Crystal	Symmetry	Theory	Result
Sc5Co4Ni	P4/mmm	DFT (r2SCAN)	d ln μ/d ln V of the magnetic moment μ 2.04; incompressibility K 104 GPa
ScTiAs	P4/nmm	DFT (r2SCAN)	net magnetization 0.00 μB per atom
Ca4MgAl2	R-3m	DFT (r2SCAN)	Bader partial charge averaged over Ca sites 1.25 e; Bader partial charge averaged over Mg sites 0.34 e; Bader partial charge averaged over Al sites -2.66 e
Sc5AsSe4	Immm	DFT (r2SCAN)	elastic stiffness C11 148 GPa; elastic stiffness C12 30.2 GPa; elastic stiffness C13 83.3 GPa; elastic stiffness C22 212 GPa; elastic stiffness C23 30.0 GPa; elastic stiffness C33 146 GPa